According to r²SCAN with spin–orbit coupling, conduction electrons in Ga4SnSb2Te (space group I-42m) (remark: The undoped crystal's own electrons and holes change the coefficient by 10 μV/K or more up to 10¹⁸ per cm³ at 600 K and up to 10¹⁹ at 900 K, and the second set's often at heavier doping and lower temperature too. Those values hang on the gap, and on giving electrons and holes the same relaxation time. r2SCAN usually makes a gap too narrow. HSE06 gives these bands a gap of 0.63 eV) has a (S²σ/τ)_max at T = 300 K of 11 ×10¹⁰ W/(m K² s), a (S²σ/τ)_max at T = 600 K of 37 ×10¹⁰ W/(m K² s) and a (S²σ/τ)_max at T = 900 K of 72 ×10¹⁰ W/(m K² s).
According to HSE06 with spin–orbit coupling, mobile holes (h⁺) in spinel cadmium thioaluminate (space group Fd-3m) has a (S²σ/τ)_max at T = 300 K of 39 ×10¹⁰ W/(m K² s), a (S²σ/τ)_max at T = 600 K of 68 ×10¹⁰ W/(m K² s) and a (S²σ/τ)_max at T = 900 K of 85 ×10¹⁰ W/(m K² s).